First-principles data

Calculations on a (001)-oriented ferroelectric KNbO₃ film (P4mm) sandwiched between short-circuited TiC(001) electrodes (16 cation planes thick, ending in NbO2 below and KO above, rock-salt TiC strained to fit the film, abrupt single-domain model, at the bottom electrode) with TASK on r²SCAN+rVV10 geometries (remark: the same calculation in r2SCAN+rVV10 missed its lab check; the electrode is strained by up to 8.1%; sensitive to the k-mesh; carriers spilled into the film in r2SCAN+rVV10, so barriers and fields reflect a pinned band edge, not the interface; includes any change in the interface's bonding) yield a Φn(P away from electrode) − Φn(P toward electrode) of 0.72 eV.
With DD-PBE0 on r²SCAN geometries, we obtain for a single Ca interstitial in bond-switching amorphous SiO₂ of ordinary density (q = +2, midgap Fermi level, mean over the most stable site in each supercell) (remark: not checked against measurements; the glass is a bond-switching model) a solution energy relative to a free Ca atom of -4.89 eV.
Calculations on an extra Cu atom in amorphous Si4O5N2 (charge +2, Fermi level at mid-gap, mean over cells' lowest sites) with r2SCAN meta-GGA (remark: not checked against measurements; a learned potential made the glass) yield an insertion energy relative to bulk Cu of 4.06 eV and a solution energy relative to a free Cu atom of 0.17 eV.
With HSE06 hybrid DFT, we obtain for the point defect Zn_Si in N₂OSi₂ [Cmc2₁] (charge -1, spin 1/2, about C1 symmetry, nucleus: Si with 1 O at 1.62 Å and 3 N at 1.71 to 1.73 Å, 1.73 Å from the atom with the most spin, the higher in isotropic coupling's size of 2 such) (remark: the isotropic part lacks core polarization) an isotropic part of the ²⁹Si hyperfine tensor of 29.8 MHz and an anisotropic ²⁹Si hyperfine constant b (A∥ = a + 2b) of -0.45 MHz.
With r²SCAN with HSE06 band edges, we obtain for Bi incorporated on the Al sublattice in alpha-Al2O3 [#167] (in the growth that favours it most, with chemical potentials relative to the elements of -1.77 eV for Bi and -6.62 eV for Al) (remark: not checked against measurements) a charge-state +2 formation energy (EF at the VB maximum) of -0.98 eV, a charge-state +1 formation energy (EF at the VB maximum) of 1.39 eV, a charge-state 0 formation energy (EF at the VB maximum) of 4.27 eV, a charge-state -1 formation energy (EF at the VB maximum) of 11.48 eV, a charge-state -2 formation energy (EF at the VB maximum) of 18.99 eV and a charge-state -3 formation energy (EF at the VB maximum) of 27.86 eV.
Calculations on F on O's site in amorphous In-Ga-Zn oxide (In:Ga:Zn = 1:2:1) (at an O site originally bonded to Ga at 1.85 Å, Zn at 1.94 Å, In at 2.27 Å) with r2SCAN meta-GGA (remark: a learned potential made the glass; not checked against measurements; one site in one model) yield a ΔE_rxn of O vacancy filling (½F₂ reference, charge 0 → +1, EF = EC, negative when favored) of -4.67 eV and a ΔE_rxn of O vacancy filling (½F₂ reference, charge +2 → +1, EF = EC, negative when favored) of -5.42 eV.
With r²SCAN+rVV10//rev-vdW-DF2, we obtain for *CHOH → *COH + *H over Mo(110) (remark: not checked against measurements) a ΔE_rxn (species adsorbed separately) of -0.83 eV.
Calculations on a surface O atom (bonded to H and 3 In; donating an H bond to S; 0.9 Å below the adsorbate-free surface's top heavy atom) beside reacted EtSH (split into C2H5S (on In) and H (on O)) on hydroxylated bixbyite In2O3(111), with 3.4 bridging OH per nm² (coverage 0.56 per nm²) with r²SCAN+rVV10 (remark: other products may be lower) yield an O–H bond length of 0.98 Å, a min. O-In bond distance of 2.19 Å, a longest O–In bond length of 2.39 Å and a H···acceptor distance of the hydrogen bond donated to S of 2.36 Å.
Calculations on the reaction C2H3O2* + H2O → AcOH + OH* at a full inhibitor layer of acetic acid (bound by AcOH → C2H3O2* + ½ H2; 7.6 per nm²) on bare Ru(0001) (1.57 nm² cell, gas at 10 Pa) with transition-state theory on r²SCAN+rVV10 (remark: this method missed its lab check on layers' densities and losses; includes a rearrangement of the surface) yield a log₁₀ of the net reaction rate per surface site (s⁻¹) at 150 °C, side reactions ignored of -11.6, a log₁₀ of the net reaction rate per surface site (s⁻¹) at 250 °C, side reactions ignored of -8.1, a log₁₀ of the net reaction rate per surface site (s⁻¹) at 350 °C, side reactions ignored of -5.7 and a log₁₀ of the net reaction rate per surface site (s⁻¹) at 450 °C, side reactions ignored of -4.1.
Calculations on an ordered monolayer of the amine C8H19N (R-NH2 → RNH2*, R = octyl) on clean tungsten (110) surface with optB88-vdW on rev-vdW-DF2 geometries (remark: not checked against measurements; a small difference, which magnifies errors) yield an energy change per molecule added on taking the packing density from 3.54 to 4.04 per nm² (negative if energy is released) of -1.4 eV and an energy change per molecule added on taking the packing density from 4.04 to 4.72 per nm² (negative if energy is released) of -1.8 eV.
Calculations on the point defect Bᵢ in monoclinic HfO₂ [P2₁/c] (charge +2, spin 1/2, about C1 symmetry, nucleus: O with 1 B at 1.44 Å and 3 Hf at 2.20 to 2.31 Å, 1.44 Å from the atom with the most spin) with PBEsol on HSE06 geometries (remark: this charge is never the stable one) yield an isotropic ¹⁷O hyperfine constant A_iso of -13.3 MHz, a ¹⁷O dipolar hyperfine coupling T (A∥ = a_iso + 2T) of -5.47 MHz and an integrated spin magnetization in the atom's Voronoi volume of 0.039 electrons.
With r2SCAN meta-GGA, we obtain for Ag at the Σ17 (410)[001] symmetric tilt grain boundary in fcc Cu (GB solute coverage = 1.26 atoms nm⁻²) (remark: this method missed its lab check) an E_seg at the most stable site (reference: most stable site in bulk Cu, negative = bound) of -0.87 eV.
Calculations on interstitial F in hexagonal La2O3 [P-3m1] with r²SCAN with HSE06 band edges (remark: a lower state may be missing; r2SCAN misplaces the host's 4f levels; the host's gap may be too narrow; the carriers probably lie mostly on the host's atoms; the guest may have taken a host atom's site) yield a (+/−) transition level above the valence band of 1.47 eV and a (+/−) transition level below the conduction band of 3.82 eV.
Calculations on the dipolar dissociation (DD) channel e⁻ + ZrF(OH)₂ → F⁻ + [Zr(OH)₂]⁺ + e⁻ (gas phase) with CCSD(T)//ωB97X-D3(BJ) (remark: not checked against measurements) yield a thermochemical reaction threshold ΔE(0 K) of 9.82 eV.
Calculations on (010) face of MnP-type PtSi with an isolated H adatom in each surface cell (surface cell area 134 Å²) with LAK + Boltzmann transport (remark: the same calculation in r2SCAN missed its lab check on pure metals) yield a degree of diffuse electron scattering, 1 - p (0 when purely specular) of 0.556, an excess resistivity × film thickness per surface, thick-film limit, mean over current directions of 15.93 μΩ cm nm, an excess resistivity × film thickness per surface, thick-film limit, for current flow along [100] of 17.12 μΩ cm nm, an excess resistivity × film thickness per surface, thick-film limit, for current flow along [001] of 14.74 μΩ cm nm, a diffuse scattering cross section per defect of 31.7 Å² and a surface-defect resistivity increase times thickness, referred to the clean surface, per 1 nm⁻² of defects of 9.08 μΩ cm nm.
Calculations on layered hexagonal (held flat) Al0.75Sc0.25N with Be on 18.8% of the cation sites and compensating vacancies on 6.25% of the N sites (stress-free, one quasi-random Al27Sc12Be9N45 cell) with r²SCAN+rVV10 yield a V/N_cation of 20.75 Å^3 and a lattice parameter ratio c/a of 1.258.
Calculations on the reaction Si-H + H2 → Si-H + H2 of one molecule with one Si-H bond in hydrogenated amorphous silicon nitride (SiN:H) with 20% H (modelled as Si44N62H26) (at one 1.45 Å bond picked as typical, with the attacked Si bonded to 1 H and 3 N, and the leaving H to 1 Si) with transition-state theory on r²SCAN+rVV10 (remark: not checked against measurements; the glass is a bond-switching model; a higher saddle may lie on the way; no tunnelling or back reaction) yield a log₁₀ A (pre-exponential factor A in s⁻¹, with zero-point correction, 900 °C) of 12.3.
With ωB97M-V/SMD//B3LYP-D4, we obtain for the aqueous cleavage of the B-N bond of B(OH)2-NHBH2 (a cluster model of boron nitride) by HF (3 added explicit waters, c(etchant) = 1 mol/L, along the associative path) (remark: this method missed its lab check; the change with temperature is unreliable) an effective activation Gibbs energy at 80 °C (maximum rise above the lowest preceding minimum, reactants included) of 78.9 kJ/mol and a log₁₀(k_TST/s⁻¹) per bond (80 °C, [etchant] = 1 M) of 1.2.
With PBE0-D3(BJ), we obtain for the gas-phase reaction Ge(OMe)4 → Ge(OMe)3 + OMe a Ge-O bond length to the leaving ligand in the reactant of 1.749 Å, a total Wiberg-Mayer bond order to the dissociating ligand of 0.78, a relaxed force constant of the dissociating bond of 413 N/m, a net Bader charge on the leaving group in the reactant of -0.62 e and a vertical bond dissociation energy, electronic energy only of 388 kJ/mol.
Calculations on the reaction O-[C3H9Si]* + MoO2Cl2 → O-MoOCl2(O[C3H9Si])* at a full inhibitor layer of (dimethylamino)trimethylsilane (bound by SiMe3(NMe2) + H* → SiC3H9* + C2H7N; 2.5 per nm²) on low-cristobalite SiO₂(101) carrying 4.9 single (non-geminal) silanols per nm² (1.63 nm² slab cell, gas phase at 10 Pa) with transition-state theory on r²SCAN+rVV10 (remark: not checked against measurements; the product can fall back, so it assumes a further step that takes 1 s; with estimated vibrations) yield a log₁₀ of the net reaction rate per surface site (s⁻¹) at 250 °C, side reactions ignored of -16.2, a log₁₀ of the net reaction rate per surface site (s⁻¹) at 400 °C, side reactions ignored of -13.0 and a log₁₀ of the net reaction rate per surface site (s⁻¹) at 550 °C, side reactions ignored of -12.0.
Calculations on gaseous FeCpEt(CO)⁺ (doublet, cation of: carbonyl(cyclopentadienyl)(ethyl)iron) with ωB97X-D3(BJ) yield a stockholder (Hirshfeld) charge on Fe of 0.20 e, a Hirshfeld charge on the Cp ligand of 0.39 e, a Hirshfeld charge of the ethyl ligand of 0.24 e, a CO ligand charge (Hirshfeld) of 0.16 e, a Hirshfeld spin population on the Fe atom of 1.07 and a Hirshfeld spin population on the Cp ligand of -0.03.
Calculations on the point defect Pb_W in 2H-S₂W [P6₃/mmc] (under the most favourable growth conditions for the dopant, Δμ_Pb = -1.34 eV and Δμ_W = -2.74 eV relative to the elemental phases) with r²SCAN+rVV10 with HSE06 band edges (remark: not checked against measurements) yield a charge-state -1 formation energy (EF at the VB maximum) of 5.91 eV, a charge-state -2 formation energy (EF at the VB maximum) of 6.96 eV, a charge-state -3 formation energy (EF at the VB maximum) of 8.85 eV and a defect formation energy E^f for a mid-gap Fermi level of 5.12 eV.
Calculations on the point defect Te_O in monoclinic Ga₂O₃ (O site with Ga coordination number 3 and average bond distance 1.91 Å, supercell moment 1 μB for charge +3, 0 μB for charge +2) with HISS (remark: one charge is never the lowest (negative U); such barriers missed their lab check, and real ones can be far lower) yield a classical electron capture barrier at charge +3 from the configuration coordinate diagram of 0.95 eV and an Eb (Marcus), electron capture, q = +3 of 0.98 eV.
Calculations on interstitial Cr at the 90° Shockley partial in Si [Fd-3m] (Burgers vector 1/6⟨112⟩, line along ⟨110⟩, glide plane (111), core structure: glide set, with the single-period reconstruction, one defect per 15.4 Å of line) with r2SCAN meta-GGA yield a shortest interatomic distance from Cr in the bulk crystal (charge state +1) of 2.47 Å, a Löwdin charge of Cr in the bulk, charge state +1 of 0.72 e and a Hirshfeld μ(Cr), bulk site, charge state +1 of 3.52 μB.
Calculations on the reaction Mo((CH3)3CN)2(N(CH3)2)2(NH3)* → Mo((CH3)3CN)2(N(CH3)2)2* + NH3* on Mo/N-terminated β-Mo2N(001) with r²SCAN+rVV10//rev-vdW-DF2 (remark: this method puts whole depositions too far uphill; the program warned about an electronic state) yield a ΔE_rxn (species adsorbed separately) of -0.84 eV.
Calculations on the gas-phase ion-pair formation e⁻ + Mo(cod) → Mo⁻ + cod⁺ + e⁻ (cod: 1,5-cyclooctadiene) with B2GP-PLYP-D3(BJ)//ωB97X-D3(BJ) (remark: not checked against measurements) yield a thermochemical reaction threshold ΔE(0 K) of 9.98 eV.
With harmonic transition-state theory on optB88-vdW//rev-vdW-DF2, we obtain for the decomposition of adsorbed Al(CH₃CH(CH₃)O)(C₂H₅) to adsorbed Al(C₂H₅) and CH₃CH(CH₃)O fragments on the Al-terminated (110) surface of γ-TiAl (remark: the same calculation in rev-vdW-DF2 missed its lab check on barriers) a log10 kf(200 °C) in s⁻¹ of 6.9, a log10 kf(300 °C) in s⁻¹ of 7.9, a log10 kf(400 °C) in s⁻¹ of 8.6 and a log10 of the reverse rate coefficient in s⁻¹ per surface site at 300 °C, for unit coverages of the reacting species of 9.2.
Calculations on the gas-phase dissociative ionization e⁻ + Mn(CO)4 → Mn(CO)3 + CO⁺ + 2 e⁻ with r²SCAN-D4//ωB97X-D3(BJ) (remark: not checked against measurements; the double hybrid and the other functionals disagree; a ground state's spin is unsure) yield a thermochemical reaction threshold ΔE(0 K) of 15.50 eV.
With r2SCAN meta-GGA, we obtain for a Zn atom (bonded to 4 O; 3.16 Å from the defect) at interstitial H (charge -1; as a hydroxyl; nearest metals Ga at 2.6 Å, Ga at 2.6 Å, Zn at 3.1 Å, Zn at 3.1 Å and Zn at 3.2 Å) in a-InGaZnO₄ cooled at a rate of 3 × 10¹² K/s (remark: such values missed their lab check; a learned potential made the glass; metals trap two of the electrons, and in HSE06 such forms are almost never as stable as charge +1; includes a lasting rearrangement of the glass) a ⁶⁷Zn quadrupolar coupling constant C_Q of -19.8 MHz and an asymmetry ηQ of the quadrupole coupling tensor of 0.80.
Calculations on the gas-phase dissociation GaMe2(NHMe)⁺ → GaMe(NHMe) + CH3⁺ with ωB97M-V//ωB97X-D3(BJ) (remark: not checked against measurements) yield an E_diss at 0 K of 5.15 eV.
Calculations on an O atom (bonded to 2 In and 2 Zn; 2.89 Å from the defect) at interstitial H (charge -1; as a hydroxyl; nearest metals Zn at 2.4 Å, Zn at 2.5 Å, In at 2.7 Å, Zn at 2.9 Å and Zn at 3.3 Å) in amorphous 5:1:6 indium-gallium-zinc oxide with LAK on r²SCAN geometries (remark: such values missed their lab check; a learned potential made the glass; it may ionize in a larger cell; metals trap two of the electrons, and in HSE06 such forms are almost never as stable as charge +1; the sign means little, as η is near 1) yield a nuclear quadrupole coupling constant C_Q of ¹⁷O of -1.66 MHz.
With transition-state theory on rev-vdW-DF2//r²SCAN+rVV10, we obtain for the reaction aniline → NHPh* + H* (by N-H scission, opening one of the surface's Si-Ge bonds) on dimerized (100) face of Si₀.₅Ge₀.₅ (2×1 reconstruction, every dimer atom singly H-terminated) (1.22 nm² slab cell, gas phase at 10 Pa) (remark: this method missed its lab check on sticking probabilities; one random arrangement of the alloy; the product can fall back, so it assumes a further step that takes 1 s) a log₁₀ of the net reaction rate per surface site (s⁻¹) at 150 °C, side reactions ignored of -8.3, a log₁₀ of the net reaction rate per surface site (s⁻¹) at 250 °C, side reactions ignored of -9.3, a log₁₀ of the net reaction rate per surface site (s⁻¹) at 350 °C, side reactions ignored of -9.9 and a log₁₀ of the net reaction rate per surface site (s⁻¹) at 450 °C, side reactions ignored of -10.3.